| Crystal | Space group | Case | Functional | Remark | Effective mass of electrons [mₑ] |
|---|---|---|---|---|---|
| Na2AgAsS4 | I-4, #82 | - | hybrid DFT (HSE06) | doubtful | 0.88 |
| Pb2CdS2Se | P3m1, #156 | - | hybrid DFT (HSE06) | doubtful | 0.18 |
| InAl2P2Sb | Cm | - | OFR2 | - | 0.17 |
| At2I | C2, #5 | - | rVV10 | - | 0.64 |
| KCd2AlS4 | I-42m | - | DFT (PBEsol) | - | 0.18 |
| CsKH2 | R3m | - | DFT (PBEsol) | - | 0.44 |
| LiCdSeCl | R3m, #160 | - | DFT (r2SCAN) | - | 0.21 |
| SrPbTi2O6 | Pmm2 | - | DFT (LDA) | doubtful | 0.68 |
| Cd5SSe4 | R3m, #160 | - | DFT (LDA) | - | 0.04 |
| In4GaP3As2 | Imm2 | - | hybrid DFT (HSE06) | - | 0.06 |
| SrPtAs2O8 | C2/m, #12 | - | LMBJ | doubtful | 1.86 |
| Cu2CrS4 | P-42m, #111 | - | DFT (r2SCAN) | - | 2.16 |
| BeMgCd2Se4 | P-42m, #111 | - | r²SCAN-L | - | 0.17 |
| Bi4S4I3Cl | P3m1 | - | SOGGA | - | 0.71 |
| LiSbS2 | Pnma | - | rVV10 | - | 0.44 |
| Hf3Zr2S6Se4 | P3m1, #156 | - | MGGAC | - | 0.86 |
| La4Y2O9 | P3m1, #156 | - | DFT (PBEsol) | doubtful | 2.08 |
| Zn3Sb6SeS2 | Cm, #8 | - | r²SCAN+D3(BJ) | - | 0.26 |
| Mg3BAsO3 | P6_3/mmc, #194 | - | DFT (PBEsol) | - | 0.10 |
| Ca2Ge2TeSe3 | Pm, #6 | - | GLLB-SC | - | 0.29 |
| YInCu2O4 | R-3m, #166 | superlattice, 1/1 stacking | PBEsol+U | - | 0.42 |
| BaMgBiH | P4/nmm | - | DFT (PBEsol) | - | 0.31 |
| CsBi2F7 | Cmmm, #65 | - | DFT (PBEsol) | - | 0.58 |
| LuTaO4 | Cmcm | - | DFT (PBEsol) | - | 0.52 |